DFT results

Compound; Symmetry; Case; Functional; Slip vector magnitude [Å]
Be; P6_3/mmc, hexagonal; slip by 1/3[1-100] on the (0001) plane; DFT-r2SCAN; 1.306
BAs; F-43m, cubic; slip by 1/2[1-10] on the (111) plane, in the shuffle set, with 10×10²⁰ free holes per cm³; DFT-r2SCAN; 3.383